First-principles data

Compound & Space group & System & Functional & Remark & Result \\
\hline
zincblende GaP & F-43m, no. 216 & Sn on the P site (Sn$_{P}$), under the most favourable growth conditions for the dopant, Δμ_Sn = 0 eV and Δμ_P = -1.05 eV relative to the elemental phases & r2SCAN with HSE06 band edges & not checked against measurements & formation energy at the VBM for charge state +3 1.87 eV; formation energy at the VBM for charge state +1 1.30 eV; formation energy at the VBM for charge state 0 1.63 eV; formation energy at the VBM for charge state -1 2.40 eV; ΔH$_{f}$ (E$_{F}$ = E$_{VBM}$ + E$_{g}$/2) 1.27 eV \\
V$_{6}$O$_{13}$ & C2/m, no. 12 & - & optB88-vdW//rev-vdW-DF2 & not checked against measurements; its phonons are doubtful; open d shells are described poorly without a U & Gibbs formation energy at 200 °C under 1 bar O$_{2}$, from solid V, harmonic phonons -2.265 eV atom⁻¹; Gibbs formation energy at 300 °C under 1 bar O$_{2}$, from solid V, harmonic phonons -2.202 eV atom⁻¹; Gibbs formation energy at 400 °C under 1 bar O$_{2}$, from solid V, harmonic phonons -2.140 eV atom⁻¹ \\
amorphous indium zinc oxide with an atomic In:Zn ratio of 1:5 & - & O atom (bonded to 3 Zn at 1.89 to 1.93 Å), defect-free quenched configuration #1 & HSE06 on r2SCAN geometries & such values missed their lab check; a learned potential made the glass & nuclear quadrupole coupling constant C_Q of ¹⁷O 3.06 MHz \\
quartz (SiO$_{2}$) & P3$_{2}$21, no. 154 & Cu on the Si site (Cu$_{Si}$), lowest-energy configuration for each charge state & r²SCAN & not checked against measurements & charge-state transition level (0/-) referenced to the VBM 1.64 eV; rate of change with pressure of E$_{T}$ − E$_{V}$ for the (0/-1) level 33 meV/GPa; d[E$_{C}$ − ε(0/-1)]/dP 60 meV/GPa \\